The reaction HfCl4 → HfCl3* + Cl* on a-SiO<sub>2</sub> in the dried state (surface concentration of free OH: 1.4/nm²) with Si sites that are strained and exposed (1.45 nm² surface unit cell) was studied in ωB97M-V//r2SCAN+rVV10 (remark: r2SCAN+rVV10 missed its lab check on barriers; one patch of a glass that a learned potential made; other bonds change too; the slab has a lower form), where its ΔE‡ (from the adsorbed state) equals 0.99 eV, its saddle-point energy relative to the isolated reactants equals -0.31 eV and its highest barrier measured from an on-path minimum equals 1.27 eV.

The reaction N-SiH2(NEt2)* + NH3 → N-SiH2(NH2)* + HNEt2 (co-reactant's ligand exchange; following N-H* + SiH2(NEt2)2 → N-SiH2(NEt2)* + HNEt2; the grafted Si is bonded to one NH of the surface) on β-Si3N4(0001) with 6.0 NH2 and 6.0 NH per nm² (1.50 nm² cell) was studied in ωB97M-V//r2SCAN+rVV10 with a CCSD(T) cluster correction (remark: r2SCAN+rVV10 missed its lab check on barriers), where its transition-state energy relative to the adsorbed state equals 1.63 eV, its energy of the transition state above the separated reactants equals 1.34 eV, its E<sub>a</sub>,rev (from adsorbed products) equals 1.50 eV and its energetic span of the reaction path, desorption included (largest rise from any state to a later one) equals 1.63 eV.

The reaction SiH3* → SiH* + H2(g) (elimination from an adsorbed fragment; the group's H leaves with one of its own H atoms) at two bonded surface atoms (Si-SiH3 and Si-H) on hydrogen-passivated silicon (110) surface outside the reaction site (surface cell area 1.25 nm²) was studied in RPBE//r2SCAN+rVV10 (remark: not checked against measurements; the saddle covers only part of the step), where its activation energy equals 2.00 eV and its energetic span of the reaction path, desorption included (largest rise from any state to a later one) equals 2.00 eV.

Within rev-vdW-DF2//r2SCAN+rVV10, the reaction C3H7Cl2OSi* + H* → C3H8Cl2OSi at a full inhibitor layer of trichloro(propyl)silane (bound by Si(nPr)Cl3 + H* → SiC3H7Cl2* + HCl; 2.5 per nm²) on amorphous HfO<sub>2</sub> with 6.7 OH/nm² (1.19 nm² surface unit cell) (remark: r2SCAN+rVV10 missed its lab check on layers' densities and losses; one patch of a glass that a learned potential made) is found to have an activation barrier of 1.08 eV, a ΔE<sub>rxn</sub> (adsorbed products) of 1.03 eV, an E<sub>rxn</sub>, separated final state of 2.35 eV and a desorption energy E<sub>des</sub> of the gas-phase product of 1.32 eV.

The reaction SnCl4(g) + H* → SnCl3* + HCl(g) (exchange with a surface group; the two bonds swap partners) at a surface Ge atom next to Si on H-covered Si(001)-2×1 (2.36 nm² cell) was studied in RPBE//r2SCAN+rVV10 (remark: not checked against measurements; a lower path may exist), where its transition-state energy relative to the adsorbed state equals 1.56 eV, its energy of the transition state above the separated reactants equals 1.95 eV, its E<sub>a</sub>,rev (from adsorbed products) equals 1.85 eV and its energetic span of the reaction path, desorption included (largest rise from any state to a later one) equals 1.95 eV.

Within rev-vdW-DF2//r2SCAN+rVV10, the reaction OH* + nPrCOOH → C4H7O2* + H2O (nPrCOOH = butanoic acid) on amorphous Al<sub>2</sub>O<sub>3</sub> with 7.2 OH/nm² (1.11 nm² surface unit cell) (remark: r2SCAN+rVV10 missed its lab check on barriers; one patch of a glass that a learned potential made; the slab has a lower form) is found to have a ΔE‡ (from the adsorbed state) of 0.52 eV and a saddle-point energy relative to the isolated reactants of -0.88 eV.

Within rev-vdW-DF2//r2SCAN+rVV10, the reaction C2H3O2* + H2 → AcOH + H* at a full inhibitor layer of acetic acid (bound by AcOH → C2H3O2* + ½ H2; 7.4 per nm²) on clean tungsten (110) surface (1.48 nm² surface unit cell) (remark: r2SCAN+rVV10 missed its lab check on layers' densities and losses) is found to have a ΔE‡ (from the adsorbed state) of 1.71 eV, a saddle-point energy relative to the isolated reactants of 1.67 eV, a highest barrier measured from an on-path minimum of 1.61 eV, a reaction energy from the separated reactants to the adsorbed products of 0.97 eV, a reaction energy between isolated reactants and isolated products of 1.60 eV and a desorption energy E<sub>des</sub> of the gas-phase product of 0.62 eV.

The reaction Hf(NMe2)4 → Hf(NMe2)3* + NMe2* (dissociative adsorption) on clean InP(110) (surface cell area 1.47 nm²) was studied in ωB97M-V//r2SCAN+rVV10 (remark: r2SCAN+rVV10 missed its lab check on barriers; a lower path may exist; the saddle may be that of another motion), where its transition-state energy relative to the adsorbed state equals 1.09 eV, its energy of the transition state above the separated reactants equals -1.19 eV, its reverse barrier height E<sub>b</sub>,rev equals 0.03 eV and its E<sub>a</sub>,overall (largest energy increase from any state to a later one) equals 1.09 eV.

The reaction C2H5* → H* + C2H4(g) (β-hydride elimination; the group's β H atom goes to a surface Ga atom that is two bonds from its site) at two neighbouring top atoms (Ga-C2H5 and Ga-H) on H-passivated GaN(0001), except at the reaction site (θ_H = 0.75 ML, cell area 1.05 nm²) was studied in rev-vdW-DF2//r2SCAN+rVV10 (remark: not checked against measurements), where its activation energy equals 0.98 eV, its E<sub>a</sub>,rev (from adsorbed products) equals 0.10 eV and its energetic span of the reaction path, desorption included (largest rise from any state to a later one) equals 1.55 eV.

The reaction Ge2H6(g) + H* → GeH3* + GeH4(g) (exchange with a surface group; the molecule's Ge atom gives one of its own H atoms to the leaving group, and takes the surface's) at a surface Ge atom on H-terminated Ge(001)-(2×1) (surface cell area 2.56 nm²) was studied in rev-vdW-DF2//r2SCAN+rVV10 (remark: not checked against measurements), where its transition-state energy relative to the adsorbed state equals 1.43 eV, its energy of the transition state above the separated reactants equals 1.10 eV, its E<sub>a</sub>,rev (from adsorbed products) equals 1.60 eV and its energetic span of the reaction path, desorption included (largest rise from any state to a later one) equals 1.43 eV.

Within r2SCAN+rVV10, the reaction Mg (adatom) + Ga (top layer) → Mg (top layer) + Ga (adatom) (an adatom's exchange into the top layer) on clean (110) surface of GaAs (surface cell area 1.35 nm²) (remark: not checked against measurements) is found to have an activation energy of 1.17 eV and a reverse barrier height E<sub>b</sub>,rev of 0.93 eV.

The reaction C5H14NSi* + NH3 → SiMe3(NMe2) + NH2* at a full inhibitor layer of (dimethylamino)trimethylsilane (bound by SiMe3(NMe2) → SiC5H14N* + ½ H2; 1.9 per nm²) on clean ruthenium (0001) surface (1.57 nm² surface unit cell) was studied in optB88-vdW//r2SCAN+rVV10 (remark: r2SCAN+rVV10 missed its lab check on layers' densities and losses), where its ΔE‡ (from the adsorbed state) equals 1.49 eV, its saddle-point energy relative to the isolated reactants equals 0.77 eV, its reaction energy from the separated reactants to the adsorbed products equals -0.55 eV, its reaction energy between isolated reactants and isolated products equals 0.40 eV and its desorption energy E<sub>des</sub> of the gas-phase product equals 0.95 eV.